Task: estimate the r²SCAN result for CuLa4O7 (C2/m) (+0.8% [100] uniaxial strain).
Answer: atomic volume 15.2 Å^3/atom

Q: What does PET-OMat-S (machine-learned potential) give for Ni2PdSn4 (R-3m)?
A: The heat of formation is -0.29 eV per atom.

Q: What does GGA-PBEsol give for K4NiPdSe4 (C2/m)?
A: The average electron effective mass is 0.55 m₀.

Task: estimate the r2SCAN+SOC result for CuInSb (I4mm).
Answer: atomic volume 21.7 Å^3/atom

Task: estimate the evGW0@r2SCAN result for Be2ZnSe2Te (I-4m2).
Answer: theoretical lowest direct band-gap energy E_dir 3.570 eV

Task: estimate the HSE result for FrRb2TaTe4 (I-42m) (chemically ordered, I-42m).
Answer: lattice parameter a 8.923 angstrom, cell parameter along the c axis 9.450 angstrom, density 4.791 g/cm3 and nearest-neighbor distance averaged over all atoms 3.027 angstrom

Task: estimate the r²SCAN result for MnO8Sb2Sn (Cmmm) (remark: not the ground state).
Answer: heat of formation -1.71 eV per atom

Q: What does r²SCAN give for Cd3Mg3Se2Te4 (P3m1)?
A: The Debye temperature from elastic wave velocities is 186.0 K.

Q: What does LAK give for BaGa2Ir (Cmcm) (remark: doubtful)?
A: The average DOS within approximately ±0.2 eV of the Fermi level is 0.452 states/eV per atom.

Task: estimate the r²SCAN result for Ag2Al2S3Se (C2/m).
Answer: harmonic mean of the directional hole effective masses 1.009 m₀

Q: What does GGA-PBEsol give for Ge4Ir3Nd2Rh (P-4m2) (under 5 GPa)?
A: The average DOS within approximately ±0.2 eV of the Fermi level is 0.527 states/eV per atom.

Task: estimate the DFT-LDA result for FeGeMn (Pmmn).
Answer: theoretical bandgap 0.00 eV